DFT results

Crystal & Space group & Case & Method & Remark & Result \\
\hline
triclinic ordered Hf$_{0.875}$Zr$_{0.125}$O$_2$ & P$\bar{1}$ & iron replacing hafnium, Wyckoff site 2i, x = 0.33, y = 0.59, z = 0.47 & r²SCAN with HSE06 band edges & further charges may be stable & emission FWHM at 300 K for hole capture in charge state -2 0.60 eV \\
monoclinic BiCuO$_2$ & P2$_1$/m & copper-on-bismuth antisite & r²SCAN+rVV10 with HSE06 band edges & further charges may be stable & emission FWHM at 300 K for electron capture in charge state 0 0.35 eV \\
zinc-blende ZnS & F-43m & Si on S's site & r²SCAN with HSE06 band edges & - & emission FWHM at 300 K for hole capture in charge state -1 0.35 eV \\
orthorhombic La$_2$(SeO$_3$)$_3$ (lanthanum(III) selenite) & Pnma & chlorine replacing oxygen, Wyckoff position 4c at (0.16, 0.25, 0.07) & r²SCAN with HSE06 band edges & - & emission FWHM at 300 K for hole capture in charge state -1 0.64 eV \\
2H-WSe2 & P63/mmc & Ir on W's site & DFT-HSE06 & - & emission FWHM at 300 K for electron capture in charge state +1 0.16 eV \\
tetragonal strontium zirconium trioxide & I4/mcm & aluminum replacing zirconium & r²SCAN with HSE06 band edges & The perfect crystal gains by a distortion that a defect or a carrier set off in another calculation, so it is probably unstable at 0 K, and these numbers are for the undistorted form & emission FWHM at 300 K for electron capture in charge state 0 0.69 eV \\
rhombohedral Bi$_2$Se$_2$S & R3m & tin replacing bismuth, at (0, 0, 0.2), Wyckoff 3a & r²SCAN+rVV10 with HSE06 band edges & further charges may be stable & emission FWHM at 300 K for hole capture in charge state -1 0.31 eV \\
4H-SiC & P63mc & Mo on C's site, site 2b at 1/3 2/3 0.44 & DFT-HSE06 & further charges may be stable & emission FWHM at 300 K for hole capture in charge state 0 0.37 eV \\
berndtite (stannic sulfide) & P$\bar{3}$m1 & tin-on-sulfur antisite & r²SCAN+rVV10 with HSE06 band edges & further charges may be stable & emission FWHM at 300 K for hole capture in charge state +2 0.40 eV \\
monoclinic La$_2$ScAlO$_6$ & P2$_1$/c & oxygen vacancy, at (0.19, 0.01, 0.26) on a 4e lattice site & r²SCAN with HSE06 band edges & - & emission FWHM at 300 K for hole capture in charge state +1 0.60 eV \\
rhombohedral ScWN$_3$ & R3c & scandium-on-tungsten antisite & r²SCAN with HSE06 band edges & - & emission FWHM at 300 K for hole capture in charge state +2 0.57 eV \\
monoclinic Sr$_3$Ga$_2$P$_4$ & C2/c & iron replacing gallium & r²SCAN with HSE06 band edges & - & emission FWHM at 300 K for hole capture in charge state -1 0.27 eV \\